Calculated properties

| formula | space group | system | functional | VBM depth below vacuum [eV] |
|---|---|---|---|---|
| Sb2S3 | R-3m, rhombohedral | 2D sheet, 2L | optB88-vdW | 6.17 |
| GeSiO4 | P-421m | (100) surface, 4.4 Å film | PBEsol | 7.87 |